DFT results

[r2SCAN on r2SCAN+rVV10 geometries] F–Si(100)(2×1) with one Si–F bond per dimer atom, O atom (in C5H2F6O2; bonded to H and C; donating an H bond to O) of reacted hexafluoroacetylacetone (enol) (inserted into a surface Si-Si bond), areal coverage of 0.85 per square nanometer (remark: other products may be lower): ground-state QTAIM charge of O = -1.18 e, Bader charge of O with the core hole (hole charge included) = -0.71 e, ΔN_Bader of the adsorbate (core-hole state minus ground state, overestimates charge transfer) = 0.17
[r2SCAN on r2SCAN+rVV10 geometries] clean TiN(100), O atom (in OH; bonded to H, and to Ti of the surface) of the adsorbed product of the step H2O → OH* + H* (H2O dissociates at a bond to H), areal coverage of 0.86 per square nanometer (remark: the product may have lower forms): ground-state QTAIM charge of O = -1.21 e, Bader charge of O with the core hole (hole charge included) = -0.79 e, ΔN_Bader of the adsorbate (core-hole state minus ground state, overestimates charge transfer) = 0.45
[r2SCAN on r2SCAN+rVV10 geometries] bare amorphous HfO2, O atom (in C5H7O2; bonded to C, and to Hf of the surface; one of 2 alike) of reacted acetylacetone (enol) (split into C5H7O2 (on Hf) and H (on O)), coverage 0.84 per nm² (remark: one small patch, and a learned potential made the glass; other products may be lower): ground-state QTAIM charge of O = -1.25 e, Bader charge of O with the core hole (hole charge included) = -0.74 e, ΔN_Bader of the adsorbate (core-hole state minus ground state, overestimates charge transfer) = 0.18, initial-state O 1s CLS range over like atoms (max − min) = 0.12 eV
[r2SCAN] ordered Hf0.5Zr0.5O2 (Pc, monoclinic), Ta_{Hf}–H_{i}, polar orthorhombic phase, Hf and Zr in alternate (001) planes, charge 0, atom: O with 1 Ta at 2.06 Å, 1 Hf at 2.08 Å and 1 Zr at 2.14 Å, 2.1 Å from the defect: O Bader charge q (ground state) = -1.28 e, O Bader charge variation ΔQ with respect to the perfect lattice = 0.04 e
[r2SCAN] β-Ga2O3 (C2/m), S on O's site next to S on O's site, charge +2, on the O site with 3 Ga at 1.84 to 1.94 Å, atom: O with 4 Ga at 1.90 to 2.09 Å, 3.0 Å from the defect: O Bader charge q (ground state) = -1.29 e, O Bader charge variation ΔQ with respect to the perfect lattice = 0.02 e
[r2SCAN on r2SCAN+rVV10 geometries] clean Rh(111) surface, O atom (in C5H7O2; bonded to C, and to Rh of the surface) of the adsorbed product of the step Cu(acac)2 → Cu(acac)* + acac*, areal coverage of 1.01 per square nanometer (remark: the product may have lower forms): ground-state QTAIM charge of O = -1.10 e, Bader charge of O with the core hole (hole charge included) = -0.71 e, ΔN_Bader of the adsorbate (core-hole state minus ground state, overestimates charge transfer) = 0.76
[r2SCAN] alpha-quartz GeO2 (P3121), Hf on Ge's site next to a vacancy of O, charge +2: Bader partial charge q on one oxygen atom lying 4.9 Å from the defect center = -1.29 e, Bader partial charge q on one oxygen atom lying 5.0 Å from the defect center = -1.31 e, Bader partial charge q on one germanium atom lying 5.9 Å from the defect center = 2.50 e, Bader partial charge q on one germanium atom lying 6.0 Å from the defect center = 2.50 e
[r2SCAN on r2SCAN+rVV10 geometries] hydroxylated anatase TiO2(001) surface (4.7 terminal OH/nm²), O atom (in HO2; bonded to H and O, and to Ti of the surface; donating an H bond to O) of the adsorbed product of the step OH* + H2O2 → OOH* + H2O, areal coverage of 0.78 per square nanometer (remark: the real surface's full reconstruction is left out; the product may have lower forms; less sure, as electrons probably drifted into a level that the hole pulls down): Bader charge of O with the core hole (hole charge included) = -0.44 e, ΔN_Bader of the adsorbate (core-hole state minus ground state, overestimates charge transfer) = 0.42
[r2SCAN] α-Al2O3 (R-3c, rhombohedral), Zr_{Al}–Zr_{Al}, defect charge of -2: O Bader charge averaged over 2 atoms located 1.7 Å from the center of the defect = -1.56 e, O Bader charge averaged over 2 atoms located 2.6 Å from the center of the defect = -1.64 e, O Bader charge averaged over 2 atoms located 2.7 Å from the center of the defect = -1.64 e, Al Bader charge averaged over 2 atoms located 2.9 Å from the center of the defect = 2.50 e, O Bader charge averaged over 2 atoms located 3.1 Å from the center of the defect = -1.64 e, Bader partial charge q on one aluminum atom lying 3.2 Å from the defect center = 2.50 e
[r2SCAN on r2SCAN+rVV10 geometries] OH-terminated α-cristobalite SiO2(101) bearing 4.9 single Si–OH groups per square nanometer, surface O atom (bonded to H and Si, and to Al of the adsorbate; 0.1 Å below the adsorbate-free surface's top heavy atom) beside the adsorbed product of the step O-H* + O-AlCl2* → (O)2AlCl* + HCl (earlier: AlCl3 monomer binds at O-H and loses Cl as HCl), areal coverage of 0.61 per square nanometer (remark: the product may have lower forms): ground-state QTAIM charge of O = -1.53 e, Bader charge of O with the core hole (hole charge included) = -0.90 e
[r2SCAN on r2SCAN+rVV10 geometries] diamond(100)-(2×1), with one H on each dimer atom, O atom (in OH; bonded to H, and to C of the surface) of reacted atomic O (turned into OH (with H from the slab, on C)), areal coverage of 0.99 per square nanometer (remark: other products may be lower): ground-state QTAIM charge of O = -1.19 e, Bader charge of O with the core hole (hole charge included) = -0.73 e, ΔN_Bader of the adsorbate (core-hole state minus ground state, overestimates charge transfer) = 0.31
[r2SCAN] monoclinic ZrO2 (P21/c), Ga on Zr's site next to Ti on Zr's site, charge -1: Bader partial charge q on one oxygen atom lying 1.0 Å from the defect center = -1.28 e, Bader partial charge q on one oxygen atom lying 2.1 Å from the defect center = -1.24 e, Bader partial charge q on one oxygen atom lying 2.2 Å from the defect center = -1.29 e, Bader partial charge q on one oxygen atom lying 2.4 Å from the defect center = -1.29 e, Bader partial charge q on one oxygen atom lying 2.7 Å from the defect center = -1.34 e, O Bader charge averaged over 2 atoms located 2.9 Å from the center of the defect = -1.34 e
[r2SCAN on r2SCAN+rVV10 geometries] hydroxylated hexagonal La2O3(0001) surface at a coverage of 10.0 OH nm⁻², surface O atom (bonded to H and La, and to Al of the adsorbate; donating an H bond to O; 0.4 Å above the adsorbate-free surface's top heavy atom) beside the adsorbed product of the step O-H* + O-AlEt2* → (O)2AlEt* + C2H6 (earlier: AlEt3 monomer binds at O-H and loses Et as C2H6), areal coverage of 0.83 per square nanometer (remark: one of several forms of this termination; the surface is metastable, as it has a lower form; the product may have lower forms; a little less sure, as it converged slowly): Bader charge of O with the core hole (hole charge included) = -0.90 e
[r2SCAN on r2SCAN+rVV10 geometries] bare Ir(111), O atom (bonded to C and Ir; one of 3 alike) of intact adsorbed Ir(acac)3, coverage 0.63 per nm² (remark: a charge-transfer final state, so the main line may lie higher): Bader charge of O with the core hole (hole charge included) = -0.71 e, ΔN_Bader of the adsorbate (core-hole state minus ground state, overestimates charge transfer) = 0.83
[r2SCAN] HfSiO4 (I41/amd), vacancy of Hf next to a vacancy of O, charge 0: Bader partial charge q on one oxygen atom lying 2.3 Å from the defect center = -1.45 e, O QTAIM charge (single atom, 2.4 Å from the defect centre, lower-valued of 2 site types there) = -1.46 e, Bader charge of one O atom 2.4 Å from the defect center (higher value of the 2 types at that distance) = -0.79 e, O Bader charge averaged over 2 atoms located 2.5 Å from the center of the defect = -1.44 e, Bader partial charge q on one silicon atom lying 2.9 Å from the defect center = 3.20 e, Bader partial charge q on one hafnium atom lying 3.0 Å from the defect center = 2.72 e
[r2SCAN on r2SCAN+rVV10 geometries] bixbyite-phase Y2O3(111) after hydroxylation, with 3.1 OH/nm² in bridging positions, O atom (in C5H7O2; bonded to C, and to Y of the surface; accepting an H bond from O) of reacted acetylacetone (enol) (split into C5H7O2 (on Y) and H (on O)), areal coverage of 0.52 per square nanometer (remark: other products may be lower): ground-state QTAIM charge of O = -1.27 e, Bader charge of O with the core hole (hole charge included) = -0.76 e, ΔN_Bader of the adsorbate (core-hole state minus ground state, overestimates charge transfer) = 0.15